Computed values

1. BiInS3 (P21/m), interstitial Bi: r²SCAN+rVV10 with HSE06 band edges (remark: further charges may be stable) transition level ε(3+/+) measured down from the CBM 0.49 eV
2. TaRuSb (F-43m, no. 216), missing Sb atom: hybrid DFT (HSE06) transition level ε(2-/3-) measured down from the CBM 0.19 eV
3. diamond cubic Si (Fd-3m, no. 227), substitutional Pd atom: r²SCAN with HSE06 band edges (remark: further charges may be stable) transition level ε(0/-) measured down from the CBM 0.12 eV; vs observed: Si (Fd-3m): defect level below the conduction band 0.22 eV (single crystal, for Pd, acceptor)
4. layered LiNbO2, missing O atom: r²SCAN with HSE06 band edges transition level ε(0/-) measured down from the CBM 0.62 eV, transition level ε(-/2-) measured down from the CBM 0.13 eV